Simulation summary

crystal	symmetry	case	functional	remark	result
chromium antimony triselenide (CrSbSe3)	Pnma	Ni_Cr, 1 in 8	r2SCAN+rVV10	-	total spin moment ms of the cell 22 μB; largest on-site spin moment 3.065 μB
BaNi2Ge	P6_3/mmc	Sn_Ge, 1 in 8	DFT-PBEsol	-	substitution energy E_sub 0.47 eV
Ca6Pd2Ge	P31m	-	DFT-HSE06	-	N(E) within ~0.4 eV of EF 0.460 states/eV per atom
Cs2As3	Fmmm	neutral Cs_i, 30-atom cell, Cs-rich	r2SCAN+D4	doubtful: it includes the strain energy of another functional's geometry	formation energy E_f 0.37 eV